Calculated properties

crystal & space group & case & expt. & theory & remark & electron affinity (EA) [eV] \\
\hline
KSbO2 & C2/c & (001) surface, 4.6 Å film & - & PBE+D3(BJ) & - & 2.21 \\
gamma-triphosphorus pentanitride & - & (100) surface plane, d_slab = 3.9 Å & - & HSE06 hybrid DFT & - & 4.70 \\
stishovite (SiO2) & P42/mnm & (100) surface, 10.6 Å film & SiO2 (phase not stated): electron affinity = 0.9 eV & PBE+D3 & - & 3.96 \\
BN (boron nitride) & Fmm2 & isolated sheet, 2 layers thick & BN (cubic, F-43m): electron affinity = -0.3 eV & HSE06@PBE & - & 1.15 \\
Pb2SeS & P4/mmm & (110) surface plane, d_slab = 6.1 Å & - & DFT-LDA & - & 3.42 \\
In4Se3S & Pmn21 & isolated sheet, 2 layers thick & - & PBE+D3(BJ) & doubtful & 4.69 \\
orthorhombic MgSiN2 & Pna21 & (010) surface, 13.0 Å film & - & HSE06@PBE & - & 2.17 \\
rutile SnO2 & P42/mnm & (100) surface, 7.2 Å film & SnO2 (P42/mnm): electron affinity = 4.8 eV & PBE+D3(BJ) & - & 6.41 \\
W2SSe3 & P2/m & sheet, 1 layer & - & DFT (PBE) & doubtful & 3.70 \\
wurtzite cadmium telluride & P63mc & (10-10) surface plane, d_slab = 8.1 Å & CdTe (zinc blende, F-43m): electron affinity = 4.28 eV (300 K) & DFT-LDA & - & 4.35 \\
HgCdSTe & R3m & (11-20) surface plane, d_slab = 4.4 Å & - & DFT-LDA & - & 3.91 \\
SnPbTe2 & P4/mmm & (110) surface plane, d_slab = 6.4 Å & - & HSE06 hybrid DFT & - & 3.22 \\
InS (indium monosulfide) & - & isolated sheet & - & DFT (PBEsol) & - & 4.49 \\
GaSr3N3 & P63/m & (0001) surface plane, d_slab = 10.7 Å & - & DFT (PBE) & - & 2.63 \\
BiSb3Te6 & Pm & isolated sheet, 2 layers thick & - & DFT-LDA & - & 4.66 \\
Pb4SnSeTe4 & R3m & (11-20) surface, 6.9 Å film & - & DFT (PBE) & - & 3.99 \\
Ga3Al2Sb5 & I-4m2 & (100) surface, 4.4 Å film & - & DFT (PBE) & - & 3.95 \\
Al2PAs & R3m & (11-20) surface plane, d_slab = 9.9 Å & - & HSE06@PBE & - & 4.41 \\
ZrS2 (zirconium disulfide) & - & isolated sheet & - & HSE06 hybrid DFT & - & 5.04 \\
RbAuBr3 & C2/m & (010) surface, 7.5 Å film & - & HSE06@PBE & - & 5.12 \\
AlOCl (aluminium oxychloride) & Pmmn & isolated sheet, layer number N = 1 & - & r2SCAN+D4 & - & 1.26 \\
MgCdSe2 & R3m & (11-20) surface, 6.4 Å film & - & WC & - & 3.83 \\
PdNa2C2 & P-3m1 & (11-20) surface plane, d_slab = 8.9 Å & - & r2SCAN meta-GGA & - & 2.91 \\
B2NP & P3m1 & (11-20) surface plane, d_slab = 5.8 Å & - & DFT (PBE) & - & 4.40 \\
chalcopyrite Ga2PAs & - & (110) surface plane, d_slab = 5.9 Å & - & r2SCAN meta-GGA & - & 4.90 \\
LiGaS2 (lithium thiogallate) & Pmn21 & (100) surface plane, d_slab = 5.7 Å & - & DFT-LDA & - & 4.07 \\
rutile titanium dioxide & P42/mnm & (100) surface plane, d_slab = 9.2 Å & TiO2 (rutile, P42/mnm): electron affinity = 3.9 eV (approximate) & r2SCAN meta-GGA & - & 5.26 \\
MgCd3O4 & Amm2 & (010) surface, 8.7 Å film & - & optB88-vdW & - & 5.56 \\
α-tin monoxide & - & isolated sheet, layer number N = 1 & SnO (P4/nmm): electron affinity = 3.8 eV (printed film about 4 nm thick, UPS) & r2SCAN+rVV10 & - & 2.44 \\
MgSn5O6 & - & sheet & - & HSE06 hybrid DFT & doubtful & 2.45 \\
Zn2SSe & R3m & (11-20) surface plane, d_slab = 4.0 Å & - & DFT (PBE) & - & 3.37 \\
TlKBr2 & P-3m1 & (11-20) surface plane, d_slab = 9.0 Å & - & HSE06@PBE & - & 2.09 \\